orthorhombic ordered Al0.5Ga0.5P in Pmm2 by DFT (PBEsol) -> energy measured from that of the P-4m2 ordering with an unlike-pair fraction of 22% 1.286 meV atom⁻¹